First-principles data

tetragonal Ba4SbTe2Br (#139), (100) surface plane, film thickness 3.4 Å | HSE06 | calculated smallest direct gap 1.413 eV
tetragonal MgMnSi (#129), neutral Si vacancy, 24-atom simulation cell, with respect to the elemental phases | r²SCAN (remark: doubtful) | defect formation energy 2.1 eV
Fe4Al3, (001) surface slab, t_film ≈ 10 Å, surface ∥ parent {100}_cubic, outermost Al → Ga | HSE06 | calculated band gap 0.0 eV
cubic CrMnCoSi (#216) | PBEsol (remark: doubtful) | net moment 0.5 μB/atom
tetragonal La5PtZn4 (#123), (110) surface plane, film thickness 10.5 Å | PBEsol | surface energy 0.9 J/m2
hexagonal Li2ZnSi (#194), (0001) surface plane, film thickness 8.1 Å | rVV10 | density of states within about 0.2 eV of the Fermi level 0.105 states/eV per atom
Ti3Mo2, (0001) surface slab, ~9 Å thick ({111} of the parent cubic lattice) | HSE12s | work function 3.6 eV
tetragonal CoPdSi (#129), (100) surface plane, film thickness 3.5 Å | PET-OMat-S (machine-learned potential) | surface energy 1.8 J/m2
orthorhombic CaMn4Al8 (#71), neutral Al vacancy (14-fold site), 26-atom simulation cell, with respect to the elemental phases | r²SCAN (remark: doubtful: the cells may be in different spin or electronic states, so their differences needn't come from the stated change) | defect formation energy -0.1 eV
In2SnGeGa2Te6 (Amm2) | HISS | volume 29 Å³/atom
tetragonal HgZnTe2 (#122), (110) surface plane, film thickness 13.4 Å | PBEsol | surface energy 0.3 J/m2
tetragonal KLiS (#129) | HISS | calculated smallest direct gap 4.700 eV